Computed values

| Crystal | Space group | System | Method | Result |
|---|---|---|---|---|
| MgHfIrTl | F-43m | - | PBEsol+D3(BJ)-ATM | frequency of the lowest Γ-point optical mode (negative values denote imaginary frequencies) 128.6 cm-1; Δn (n_e − n_o) 0.000 |
| Ti-Nb compound TiNb5 | Cmmm | at 5 GPa | DFT (PBEsol) | frequency of the lowest Γ-point optical mode (negative values denote imaginary frequencies) 114.5 cm-1 |
| niobium digermanide | I4/mmm | - | r2SCAN meta-GGA | frequency of the lowest Γ-point optical mode (negative values denote imaginary frequencies) 155.6 cm-1 |
| CuNb3O8 | C2/c | - | MACE-MPA-0 (machine-learned potential) | frequency of the lowest Γ-point optical mode (negative values denote imaginary frequencies) 67.28 cm-1 |